Computed values

Formula  Symmetry  Functional  PBEsol volume at 300 K including vibrational effects [Å3/atom]
LiCuS  P4/nmm  PBEsol, at 300 K with vibrations  13.98
U3Zr2Ir15  P4/mmm  PBEsol, at 300 K with vibrations  15.79